DFT results

We ran RPBE on a near-interface O vacancy in HfO2/SiO2/strained Si0.5Ge0.5(001) (in-plane lattice constant of Si) (1.1 Å into the amorphous SiO2 from interface 1, the upper (001) face of Si0.5Ge0.5 against SiO2, total charge 0, reaction: Si-Si + H2O → Si-OH + H-Si) (remark: one path at one site in one model; may include a change elsewhere in the stack; not checked against measurements) and found that its energy of the initial state relative to the neutral site alone and H2O in the gas is 0.23 eV, its energy of the transition state relative to the neutral site alone and H2O in the gas is 1.16 eV and its energy of the final state relative to the neutral site alone and H2O in the gas is -1.04 eV.
When a regular Si-O bond near the interface of HfO2/SiO2 on a Si0.75Ge0.25(001) layer strained to Si (0.5 Å into the amorphous SiO2 from interface 1, the upper (001) face of Si0.75Ge0.25 against SiO2, total charge 0, reaction: Si-O + H2O → Si-OH + H-O) is calculated with HISS (remark: one path at one site in one model; the molecule starts bonded to another atom; may include a change elsewhere in the stack; not checked against measurements), the energy of the initial state relative to the neutral site alone and H2O in the gas is -1.59 eV.
When a non-defective Si-O bond near the interface of a nitrided SiO2 layer on Si(001) (0.9 Å into the amorphous SiO2 from interface 1, total charge 0, reaction: among the atoms of Si-O + H2O, a step that breaks O-H and forms Si-O and O-H) is calculated with RPBE (remark: one path at one site in one model; the reactants have a lower arrangement; not checked against measurements), the energy of the initial state relative to the neutral site alone and H2O in the gas is 0.37 eV.
We ran r²SCAN+rVV10 on a regular Si-O bond near the interface of Si4O5N2 on Si(001) (1.4 Å into the amorphous Si4O5N2 from interface 1, total charge 0, reaction: among the atoms of Si-O + H2O, a step that breaks O-H and forms Si-O and O-H) (remark: one path at one site in one model; not checked against measurements) and found that its energy of the initial state relative to the neutral site alone and H2O in the gas is -0.56 eV and its energy of the final state relative to the neutral site alone and H2O in the gas is 0.34 eV.